orthorhombic Ti₃Sn, (010) slab / r²SCAN / specific surface energy 1.5 J/m²
silver gold germanide (AgAu₅Ge) (P4/mmm, No. 123), (001) slab / r²SCAN / specific surface energy 0.6 J/m²
Ag₇ZnCr₈Hf₈S₃₂ (Fmm2, No. 42), (111) slab / r²SCAN / specific surface energy 0.7 J/m²
strontium yttrium silver selenide (SrYAgSe₃) (Cmcm, No. 63), (011) slab / r²SCAN / specific surface energy 0.4 J/m²
DyCuSn (P63mc), (20-23) surface / r²SCAN / specific surface energy 1.4 J/m²
nickel vanadium oxide (Ni₂V₄O₉) (P1̄, No. 2), (012) slab / r²SCAN / specific surface energy 1.2 J/m²
CdSn2As2 (R-3m), (0001) surface / r²SCAN / specific surface energy 0.3 J/m²
zirconium titanium oxide (ZrTi₂O₆) (P1, No. 1), (010) slab, terminated at a different atomic plane / r²SCAN / specific surface energy 1.2 J/m²
Sr2SiTe2Se2 (P21/m), (11-2) surface / r²SCAN / specific surface energy 0.3 J/m²
strontium zinc silicide (Sr₂Zn₅Si₃) (P4mm, No. 99), (113) slab / r²SCAN / specific surface energy 1.0 J/m²
Y₁₅Ag₁₆SbSe₃₂ (P1, No. 1), (11̄0) slab / GGA-PBEsol (remark: perhaps lowered by a distortion) / specific surface energy 0.5 J/m²
YMn2O5 (Pbam), (101) surface / r²SCAN / specific surface energy 1.6 J/m²
Gd3Pt4Zn4 (Immm), (011) surface / r²SCAN / specific surface energy 1.2 J/m²
intermetallic VZn₂ (I4/mmm, No. 139), (109) slab / r²SCAN / specific surface energy 1.7 J/m²
L21 ScCu₂In, (110) slab / r²SCAN / specific surface energy 1.4 J/m²
bismuth gallium selenide (BiGa₇Se₂₀) (Cm, No. 8), (101̄) slab / r²SCAN+rVV10 / specific surface energy 0.1 J/m²
LiPdSn4 (I4/mcm), (114) surface / r²SCAN+rVV10 / specific surface energy 0.6 J/m²
InMo3Te3 (P63/m), (10-10) surface / r²SCAN / specific surface energy 0.1 J/m²
GdNi3AlB (P6/mmm), (20-21) surface / r²SCAN / specific surface energy 1.9 J/m²
BiGa15Te8Se32 (I-4), (211) surface / r²SCAN / specific surface energy 0.3 J/m²
Ba2InGaO5 (Imma), (031) surface / r²SCAN / specific surface energy 1.1 J/m²
Nb3Mo3SnSi (R3), (02-21) surface / r²SCAN / specific surface energy 2.5 J/m²
In31OsTe16S32 (Cm), (110) surface / r²SCAN+rVV10 (remark: may be polar) / specific surface energy 0.5 J/m²
zinc indium selenide (ZnIn₂Se₄) (I4̄, No. 82), (100) slab / r²SCAN+rVV10 / specific surface energy 0.6 J/m²